{"compound": "Ag4NaCl5", "space_group": "I4/mmm", "system": "(1 0 0) face, 7.7 Å film", "method": "vdW-DF-cx", "ionization potential (IP) [eV]": 5.4}
{"compound": "W2Nb2O11", "space_group": "R-3m", "system": "atomically thin sheet, 1 layer", "method": "EV93", "ionization potential (IP) [eV]": 8.6}
{"compound": "CaO2", "space_group": "Pna2_1", "system": "(0 1 0) face, 3.6 Å film", "method": "DFT (r2SCAN)", "ionization potential (IP) [eV]": 5.6}
{"compound": "Ga2AlSb3", "space_group": "P63mc", "system": "(10-10) surface, 3.7 Å film", "method": "HISS+SOC", "ionization potential (IP) [eV]": 5.6}